{"compound": "Pd₃S₈", "space_group": "R-3, No. 148", "method": "r2SCAN", "density [g/cm³]": 4.74, "energy above competing phases [meV/atom]": 57, "cohesive energy [eV/atom]": 3.49, "states at Fermi level [per eV per atom]": 0.39}
{"compound": "LaYCrO₆", "space_group": "C2, No. 5", "method": "r2SCAN", "theoretical band gap [eV]": 2.13}
{"compound": "HfAlC", "space_group": "Pmma, No. 51", "method": "PBEsol", "density [g/cm³]": 8.90, "states at Fermi level [per eV per atom]": 0.29}
{"compound": "LiGaAl₂As₂Se₂", "space_group": "P-4m2, No. 115", "system": "carriers: holes", "method": "a thermal average over PBEsol's bands (fitted to HSE06's, with spin-orbit coupling)", "holes' conductivity mass on HSE06's bands [mₑ]": 0.723}
{"compound": "SnGe₅Si", "space_group": "P-1, No. 2", "method": "r2SCAN", "volume [Å³/atom]": 23.9}
{"compound": "InAlSnO₄", "space_group": "C2/m, No. 12", "method": "r²SCAN+rVV10", "volume [Å³/atom]": 13.5}
{"compound": "Rb₃Li₂I₅", "space_group": "Pnma, No. 62", "method": "r2SCAN", "density [g/cm³]": 3.61, "energy above competing phases [meV/atom]": 42, "cohesive energy [eV/atom]": 2.72}
{"compound": "TiGe₂O₆ (100) surface", "space_group": "C2/c, No. 15", "method": "r2SCAN", "surface energy [J/m2]": 0.66}
{"compound": "Cs₂U₂O₇", "space_group": "C2/m, No. 12", "method": "r²SCAN+U", "shear modulus [GPa]": 22, "Young's modulus [GPa]": 57}
{"compound": "Cu₁₈Zn₂O₁₅", "space_group": "C2, No. 5", "method": "r²SCAN+rVV10", "formation energy [eV/atom]": -0.73}
{"compound": "K₁₈SbP₅", "space_group": "P-6m2, No. 187", "method": "r²SCAN+rVV10", "formation energy [eV/atom]": -0.39}
{"compound": "Rb₃AsSe₄", "space_group": "Pnma, No. 62", "method": "HSE06", "theoretical band gap [eV]": 2.34}
{"compound": "Ba₂PdMoTe₄", "space_group": "P1, No. 1", "system": "spin-unpolarized", "method": "r2SCAN", "volume [Å³/atom]": 34.6}
{"compound": "La₄NiTi₂N₇", "space_group": "Immm, No. 71", "method": "r2SCAN", "volume [Å³/atom]": 15.2}
{"compound": "MnPd7", "space_group": "Fm-3m", "method": "r2SCAN", "magnetic moment [μB/atom]": 0.80}
{"compound": "Li₃ScF₆", "space_group": "P-3c1, No. 165", "method": "r²SCAN0", "volume [Å³/atom]": 10.2}